Computed values

With transition-state theory on r2SCAN+rVV10, we obtain for the reaction [CHO2]* + MoO2Cl2 → Cl* + [CHO2]MoO2Cl at a full inhibitor layer of HCOOH (bound by HCOOH + OH* → CHO2* + H2O; 4.1 per nm²), less one molecule per cell, on amorphous SiO2 surface with an OH density of 4.1 nm⁻² (1.45 nm² slab cell, gas phase at 10 Pa) (remark: not checked against measurements; one patch of a glass that a learned potential made; the slab has a lower form; with estimated vibrations) a lg(A/s⁻¹) for the forward reaction of the adsorbed reactant, T = 400 °C of 13.2 and a log10 k_fwd (k_fwd in s⁻¹, adsorbed reactant) at 400 °C of 0.6.